When a free-standing (001) slab of polar orthorhombic (Pca21) ZrO2 with 6 cation layers (polar axis c, 1×2 cell, with 2 × (OH⁻ added on the positive face and H⁺ added on the negative face), doped with 1 Mg for Zr and 1 O vacancy per 53 Å² cell, dopants in the outermost cation layer at the polarization's positive face) is calculated with r2SCAN on r2SCAN+rVV10 geometries (remark: not checked against measurements; the doped film is only metastable; includes a lasting rearrangement of the host; sensitive to the arrangement of H), the change in vacuum-level discontinuity on dopant incorporation (surface with positive polarization charge minus surface with negative polarization charge) is -0.23 eV. We ran r2SCAN+rVV10 on a free-standing (001) slab of polar orthorhombic (Pca21) Hf0.5Zr0.5O2 with 6 cation layers (polar axis c, Hf and Zr in alternate planes, 1×2 cell, with 2 × (OH⁻ added on the positive face and H⁺ added on the negative face), doped with 1 Ca for Hf and 1 O vacancy per 53 Å² cell, dopants in the outermost cation layer at the polarization's negative face) (remark: not checked against measurements; sensitive to the arrangement of H) and found that its change in vacuum-level discontinuity on dopant incorporation (surface with positive polarization charge minus surface with negative polarization charge) is -0.82 eV. When a free-standing (001) slab of polar orthorhombic (Pca21) Hf0.5Zr0.5O2 with 6 cation layers (polar axis c, Hf and Zr in alternate planes, 1×2 cell, with 2 × (OH⁻ added on the positive face and H⁺ added on the negative face), doped with 2 Ga for Hf and 1 O vacancy per 53 Å² cell, dopants in the outermost cation layer at the polarization's negative face) is calculated with LDA on r2SCAN+rVV10 geometries (remark: not checked against measurements; includes a lasting rearrangement of the host; sensitive to the arrangement of H), the change in vacuum-level discontinuity on dopant incorporation (surface with positive polarization charge minus surface with negative polarization charge) is 0.02 eV. We ran PBEsol on r2SCAN+rVV10 geometries on a free-standing (001) film of 6 cation layers cut from polar orthorhombic (Pca21) HfO2 (polar axis c, 1×2 cell, with 2 × (OH⁻ added on the positive face and H⁺ added on the negative face), doped with 1 Mg for Hf and 1 O vacancy per 52 Å² cell, dopants in the middle layers) (remark: not checked against measurements; the doped film is only metastable; includes a lasting rearrangement of the host; includes a rearrangement of a face; sensitive to the arrangement of H; its sign can depend on which middle layer the dopants took) and found that its change in vacuum-level discontinuity on dopant incorporation (surface with positive polarization charge minus surface with negative polarization charge) is -1.26 eV. We ran r2SCAN on r2SCAN+rVV10 geometries on a free-standing (111) slab of polar orthorhombic (Pca21) Hf0.5Zr0.5O2 with 6 cation layers (polar axis c, Hf and Zr in alternate planes, with 1 × (OH⁻ added on the positive face and H⁺ added on the negative face), doped with 1 Si for Hf per 45 Å² cell, dopants in the middle layers) (remark: not checked against measurements; sensitive to the arrangement of H; its sign can depend on which middle layer the dopants took) and found that its change in vacuum-level discontinuity on dopant incorporation (surface with positive polarization charge minus surface with negative polarization charge) is 0.33 eV. When a free-standing (001) film of 6 cation layers cut from polar orthorhombic (Pca21) Hf0.5Zr0.5O2 (polar axis c, Hf and Zr in alternate planes, 1×2 cell, with 2 × (OH⁻ added on the positive face and H⁺ added on the negative face), doped with 2 Nd for Hf and 1 O vacancy per 53 Å² cell, dopants in the middle layers) is calculated with LDA on r2SCAN+rVV10 geometries (remark: not checked against measurements; the doped film is only metastable; includes a rearrangement of a face; sensitive to the arrangement of H; its sign can depend on which middle layer the dopants took), the change in vacuum-level discontinuity on dopant incorporation (surface with positive polarization charge minus surface with negative polarization charge) is -1.12 eV. We ran r2SCAN on r2SCAN+rVV10 geometries on a free-standing (001) slab of polar orthorhombic (Pca21) HfO2 with 6 cation layers (polar axis c, 1×2 cell, with 2 × (OH⁻ added on the positive face and H⁺ added on the negative face), doped with 1 Be for Hf and 1 O vacancy per 52 Å² cell, dopants in the middle layers) (remark: not checked against measurements; includes a rearrangement of a face; sensitive to the arrangement of H; its sign can depend on which middle layer the dopants took) and found that its change in vacuum-level discontinuity on dopant incorporation (surface with positive polarization charge minus surface with negative polarization charge) is -1.71 eV. When a free-standing (0001) film of 7 cation layers cut from wurtzite (P63mc) GaN (2×2 cell, with 3 × (OH⁻ added on the positive face and H⁺ added on the negative face), doped with 1 Al for Ga per 35 Å² cell, dopants in the outermost cation layer at the polarization's positive face) is calculated with LDA on r2SCAN+rVV10 geometries (remark: not checked against measurements; sensitive to the arrangement of H), the change in vacuum-level discontinuity on dopant incorporation (surface with positive polarization charge minus surface with negative polarization charge) is -0.05 eV. We ran r2SCAN+rVV10 on an unsupported 6-cation-layer HfO2 (101) slab cleaved from the tetragonal P42/nmc phase (indexed on a 3.6 × 3.6 × 5.2 Å cell, with 2 H2O taken up on each face, doped with 1 Ti for Hf per 45 Å² cell, dopants in the middle layers) (remark: not checked against measurements; sensitive to the arrangement of H; its sign can depend on which middle layer the dopants took) and found that its vacuum-level shift on doping at the face where the level was initially higher minus that at the face where it was initially lower is -0.35 eV. When a free-standing (001) slab of polar orthorhombic (Pca21) ZrO2 with 6 cation layers (polar axis c, 1×2 cell, with 2 × (OH⁻ added on the positive face and H⁺ added on the negative face), doped with 1 Ba for Zr and 1 O vacancy per 53 Å² cell, dopants in the middle layers) is calculated with PBEsol on r2SCAN+rVV10 geometries (remark: not checked against measurements; sensitive to the arrangement of H; its sign can depend on which middle layer the dopants took), the change in vacuum-level discontinuity on dopant incorporation (surface with positive polarization charge minus surface with negative polarization charge) is -0.27 eV. We ran LDA on r2SCAN+rVV10 geometries on a free-standing (101) film of 6 cation layers cut from tetragonal (P42/nmc) Hf0.5Zr0.5O2 (indexed on a 3.6 × 3.6 × 5.2 Å cell, Hf and Zr in alternate planes, with 2 H2O taken up on each face, doped with 1 La for Hf and 1 interstitial H per 45 Å² cell, dopants in the outermost cation layer at the face with the higher vacuum level before doping) (remark: not checked against measurements; sensitive to the arrangement of H) and found that its vacuum-level shift on doping at the face where the level was initially higher minus that at the face where it was initially lower is -0.81 eV. When a freestanding Hf0.5Zr0.5O2 membrane with (-111) faces and 6 cation layers, derived from the monoclinic P21/c polymorph (Hf and Zr in alternate planes, with 2 H2O taken up on each face, doped with 2 Y for Hf and 1 O vacancy per 44 Å² cell, dopants in the outermost cation layer at the face with the higher vacuum level before doping) is calculated with PBEsol on r2SCAN+rVV10 geometries (remark: not checked against measurements; sensitive to the arrangement of H), the vacuum-level shift on doping at the face where the level was initially higher minus that at the face where it was initially lower is -1.43 eV. We ran LDA on r2SCAN+rVV10 geometries on a free-standing (001) slab of polar orthorhombic (Pca21) Hf0.5Zr0.5O2 with 6 cation layers (polar axis c, Hf and Zr in alternate planes, 1×2 cell, with 2 × (OH⁻ added on the positive face and H⁺ added on the negative face), doped with 1 Zn for Hf and 1 O vacancy per 53 Å² cell, dopants in the middle layers) (remark: not checked against measurements; the doped film is only metastable; includes a rearrangement of a face; sensitive to the arrangement of H; its sign can depend on which middle layer the dopants took) and found that its change in vacuum-level discontinuity on dopant incorporation (surface with positive polarization charge minus surface with negative polarization charge) is -0.36 eV. We ran PBEsol on r2SCAN+rVV10 geometries on an unsupported 6-cation-layer Hf0.5Zr0.5O2 (101) slab cleaved from the tetragonal P42/nmc phase (indexed on a 3.6 × 3.6 × 5.2 Å cell, Hf and Zr in alternate planes, with 2 H2O taken up on each face, doped with 2 N for O and 1 O vacancy per 45 Å² cell, dopants in the middle layers) (remark: not checked against measurements; sensitive to the arrangement of H; its sign can depend on which middle layer the dopants took) and found that its vacuum-level shift on doping at the face where the level was initially higher minus that at the face where it was initially lower is -0.55 eV. When a free-standing (111) slab of polar orthorhombic (Pca21) ZrO2 with 6 cation layers (polar axis c, with 1 × (OH⁻ added on the positive face and H⁺ added on the negative face), doped with 1 Ge for Zr per 46 Å² cell, dopants in the middle layers) is calculated with PBEsol on r2SCAN+rVV10 geometries (remark: not checked against measurements; sensitive to the arrangement of H; its sign can depend on which middle layer the dopants took), the change in vacuum-level discontinuity on dopant incorporation (surface with positive polarization charge minus surface with negative polarization charge) is 0.29 eV. We ran r2SCAN+rVV10 on a free-standing (111) slab of polar orthorhombic (Pca21) HfO2 with 6 cation layers (polar axis c, 1×2 cell, with 2 × (OH⁻ added on the positive face and H⁺ added on the negative face), doped with 2 Al for Hf and 1 O vacancy per 90 Å² cell, dopants in the outermost cation layer at the polarization's positive face) (remark: not checked against measurements; includes a lasting rearrangement of the host; sensitive to the arrangement of H) and found that its change in vacuum-level discontinuity on dopant incorporation (surface with positive polarization charge minus surface with negative polarization charge) is 0.20 eV.